Calculated properties

antiparallel bilayer of GaSe-type AlSe on ZrS2 sliding from AbC AccA to AbC BaaB stacking, sites lettered from the bottom, anions in capitals, strained to a common lattice | DFT (LDA) (remark: not checked against measurements) | peak τ along the sliding path out of AbC AccA stacking 395 MPa